Simulation summary

r2SCAN+rVV10 gives SiTiN2O [I4mm] a theoretical band gap of 2.3 eV.
HSEsol predicts that anatase TiO2 has a theoretical band gap of 3.5 eV. As measured, TiO2 (I41/amd) has a band gap of 3.2 eV (anatase, bulk).